{"compound": "In4N3As", "space_group": "P3m1", "system": "-1.2% uniaxial strain along [0001]", "method": "PET-OMat-S (machine-learned potential)", "strain energy Es [meV/atom]": 0.963, "uniaxial tensile stress (negative in compression) [GPa]": -1.392}
{"compound": "n = 3 Ruddlesden–Popper Ti3Sr4O10", "system": "+1.6% biaxial strain in the (110) plane", "method": "rigid-ion Morse (force field)", "strain energy Es [meV/atom]": 6.040, "average in-plane normal stress (+ tensile, − compressive) [GPa]": 4.587}